## MgCdHgSe3 [P3m1]
mBJ results
directional harmonic mean hole mass ⟨1/m$_h$*⟩⁻¹: 0.342 m₀

## matlockite (PbFCl) [P4/nmm]
DFT (PBEsol) results
remark: doubtful
directional harmonic mean hole mass ⟨1/m$_h$*⟩⁻¹: 0.907 m₀

## CuBiSbCl [P3m1, no. 156], at 2 GPa
DFT-LDA results
remark: doubtful
directional harmonic mean hole mass ⟨1/m$_h$*⟩⁻¹: 0.188 m₀

## Al4Te2SeS [Pm]
DFT (PBE) results
directional harmonic mean hole mass ⟨1/m$_h$*⟩⁻¹: 1.377 m₀

## SnGe$_3$O$_7$ [C2, no. 5]
DFT (r2SCAN) results
directional harmonic mean hole mass ⟨1/m$_h$*⟩⁻¹: 1.890 m₀

## ordered Mg$_{0.375}$Cd$_{0.125}$Zn$_{0.5}$O [Pm, no. 6], +4.5% shear strain between [001] and [010]
DFT (PBEsol) results
remark: doubtful: the differences between the cells may be largely numerical noise or rounding
directional harmonic mean hole mass ⟨1/m$_h$*⟩⁻¹: 0.736 m₀

## ordered Sc$_{0.5}$Ga$_{0.5}$N [P3m1, no. 156], +1.5% biaxial strain in the (11-20) plane
DFT-LDA results
remark: doubtful
directional harmonic mean hole mass ⟨1/m$_h$*⟩⁻¹: 2.326 m₀

## MgCd3SSe3 [R3m], +1.8% shear strain between [1-100] and [11-20]
optB88-vdW results
directional harmonic mean hole mass ⟨1/m$_h$*⟩⁻¹: 0.298 m₀

## Sc2InGaO6 [P-3m1], -1.6% biaxial strain in the (0001) plane
DFT (PBEsol) results
directional harmonic mean hole mass ⟨1/m$_h$*⟩⁻¹: 0.766 m₀
strain-induced change in total energy: 8.367 meV/atom
average in-plane stress (tensile positive): -7.018 GPa

## BP (boron phosphide) [P$\bar{6}$m2, no. 187], +2% biaxial strain in the (0001) plane, other dimensions held
GFN1-xTB (tight binding) results
directional harmonic mean hole mass ⟨1/m$_h$*⟩⁻¹: 0.331 m₀
strain-induced change in total energy: 21.00 meV/atom
average in-plane stress (tensile positive): 10.01 GPa

## ordered W$_{0.25}$Mo$_{0.75}$S$_2$ [Pmm2, no. 25]
optB88-vdW results
directional harmonic mean hole mass ⟨1/m$_h$*⟩⁻¹: 0.684 m₀

## P$_4$S$_5$ (tetraphosphorus pentasulfide) [P2$_1$/m, no. 11], +5.4% shear strain between [100] and [010]
PBEsol+D3(BJ) results
remark: doubtful
directional harmonic mean hole mass ⟨1/m$_h$*⟩⁻¹: 1.995 m₀

## ordered BaZr$_{0.5}$Hf$_{0.5}$O$_3$ [P4/mmm, no. 123], on the lattice of Ba2ZrTiO6
DFT (PBEsol) results
remark: doubtful
directional harmonic mean hole mass ⟨1/m$_h$*⟩⁻¹: 1.105 m₀

## InGa2BN4 [P3m1]
rev-vdW-DF2 results
directional harmonic mean hole mass ⟨1/m$_h$*⟩⁻¹: 0.463 m₀

## Sn2Ge2Se3Te [Pm]
DFT-LDA results
directional harmonic mean hole mass ⟨1/m$_h$*⟩⁻¹: 0.375 m₀

## ordered AlSb$_{0.25}$As$_{0.75}$ [Pmm2, no. 25]
PBE+D3(BJ) results
remark: doubtful
directional harmonic mean hole mass ⟨1/m$_h$*⟩⁻¹: 0.359 m₀

## ordered Ba$_{1.5}$Sr$_{0.5}$ZrO$_4$ [Amm2, no. 38], +3% uniaxial strain along [001]
mBJ results
remark: doubtful
directional harmonic mean hole mass ⟨1/m$_h$*⟩⁻¹: 1.892 m₀

## MgZnGe2O6 [R3]
mBJ results
directional harmonic mean hole mass ⟨1/m$_h$*⟩⁻¹: 2.333 m₀

## ScIn$_2$GaO$_6$ [R3, no. 146], +2% biaxial strain in the (0001) plane, other dimensions held
DFT-LDA results
directional harmonic mean hole mass ⟨1/m$_h$*⟩⁻¹: 1.688 m₀
strain-induced change in total energy: 13.80 meV/atom
average in-plane stress (tensile positive): 9.178 GPa

## ordered Sc$_{0.75}$In$_{0.25}$N [C2/m, no. 12]
DFT (PBE) results
directional harmonic mean hole mass ⟨1/m$_h$*⟩⁻¹: 0.510 m₀

## ordered Na$_{0.5}$Li$_{0.5}$S [P6$_3$/mmc, no. 194], +0.75% biaxial strain in the (0001) plane
DFT (r2SCAN) results
directional harmonic mean hole mass ⟨1/m$_h$*⟩⁻¹: 0.839 m₀
strain-induced change in total energy: 0.579 meV/atom
average in-plane stress (tensile positive): 0.597 GPa

## ordered Ba$_{0.5}$Ca$_{0.5}$TiO$_3$ [P4/mmm, no. 123], at 4 GPa
GLLB-SC results
remark: doubtful
directional harmonic mean hole mass ⟨1/m$_h$*⟩⁻¹: 1.669 m₀

## HfPtS4 [P2/m], -1.6% uniaxial strain along [001]
rev-vdW-DF2 results
directional harmonic mean hole mass ⟨1/m$_h$*⟩⁻¹: 0.542 m₀

## GeSi5N8 [Pm], -4.5% biaxial strain in the (001) plane
GFN1-xTB (tight binding) results
remark: doubtful
directional harmonic mean hole mass ⟨1/m$_h$*⟩⁻¹: 2.415 m₀